DFT results

We ran ωB97M-V/SMD//B3LYP-D4 on the aqueous cleavage of the Nb-N bond of NbO(OH)2-NHNbO(OH)2 (a cluster model of the oxidised surface of a nitride of Nb) by HF (3 further explicit waters, etchant at 1 mol/L, a path on which the metal first binds the new group) (remark: this method missed its lab check; the change with temperature is unreliable; the metal has fewer neighbors than in many solids, so may react far more easily than its film; the metal may hold too few waters; ωB97M-V's barriers on metals are below measured ones; forms with a further bridge, which can be much lower, were left out) and found that its Gibbs energy barrier at 80 °C (largest rise from the reactants or any minimum reached first) is 29.3 kJ/mol and its log10 of the Eyring rate per bond in s⁻¹ (80 °C, 1 mol/L of etchant) is 8.5.